compound & space group & system & method & remark & result \\
\hline
orthorhombic CrRh$_{5}$ & Cmmm & (010) surface plane, 11.2 Å thick film & r2SCAN & - & work function 4.93 eV \\
tetragonal AgCu & P4/mmm & (110) surface plane, 8.2 Å thick film & EAM (force field) & - & surface energy 1.21 J/m² \\
monoclinic Hf$_{2}$S$_{2}$SeTaTe$_{5}$Ti & Pm & - & r2SCAN+D3(BJ) & - & density 7.108 g/cm³; mean distance to the nearest neighbour 2.637 Å; lattice constant a 9.086 Å; lattice constant b 3.698 Å; lattice constant c 9.507 Å; β of the conventional cell 91.64 ° \\
tetragonal SiZr$_{2}$ & I4/mcm & Mo$_\text{Si}$, 1-in-8 replacement & r2SCAN & - & lattice constant a 6.608 Å; lattice constant c 5.387 Å; mean distance from the doped site to its 10 nearest neighbours 2.814 Å; change in volume per atom 1.048 % \\
tetragonal CrHf$_{4}$N$_{4}$ & I4/m & - & SevenNet-l3i5 (machine-learned potential) & - & volume 12.3 Å³ per atom \\
Fe$_{4}$Ni$_{5}$Pd$_{4}$ & - & thin (100)-oriented layer, thickness ≈ 9 Å, indices referred to the ordered cell & r2SCAN & - & net moment 1.39 μB per atom \\
TlTaF6 & R-3 & neutral Tl vacancy, 32-atom cell, from the pure elements & PET-OMat-S (machine-learned potential) & - & defect formation energy 3.79 eV \\
monoclinic ordered Ta$_{0.25}$Nb$_{0.75}$Al$_{3}$ & P2/m & Ni$_\text{Al}$ (site 1 of 6), 1-in-24 replacement & r2SCAN & - & substitution energy 1.12 eV \\
monoclinic AlGa$_{3}$In$_{2}$Zn$_{2}$ & C2/m & - & HSE06 & - & density of states within about 0.4 eV of the Fermi level 0.308 states/eV per atom \\
rhombohedral Pd$_{2}$Y$_{3}$ & R$\bar{3}$ & neutral H$_\text{i}$, Y-rich environment, 30 atoms per supercell & r2SCAN & - & defect formation energy -0.89 eV \\
tetragonal InSn$_{2}$Te$_{4}$ & I$\bar{4}$2d & (110) surface plane, 3.7 Å thick film & r2SCAN & - & density of states within about 0.2 eV of the Fermi level 0.684 states/eV per atom \\
cubic MgPd$_{2}$Sb & Fm$\bar{3}$m & (110) surface plane, 4.6 Å thick film & WC & doubtful: it includes the strain energy of another functional's geometry & surface energy 0.84 J/m² \\
monoclinic GeSc$_{3}$Te$_{2}$ & C2/c & (010) surface plane, 6.0 Å thick film & HSE06 & - & density of states within about 0.2 eV of the Fermi level 0.393 states/eV per atom \\
Mn3Sn2S2 & R-3m & neutral Sn vacancy (6-fold site), 28-atom cell & r2SCAN & - & net spin moment of the cell 29.92 μB; largest spin moment on one atom 2.739 μB \\
tetragonal AuRh$_{2}$Zr$_{2}$ & P4/mbm & (100) surface plane, 7.3 Å thick film & r2SCAN+SOC & doubtful: the cells may differ in a second way, such as a distortion that only some of them made, so their differences needn't come from the stated change & surface energy 1.92 J/m² \\
BaAuZnGa2 & I-4m2 & (100) surface, 4.6 Å film & PBEsol+D3(BJ) & - & work function 3.36 eV \\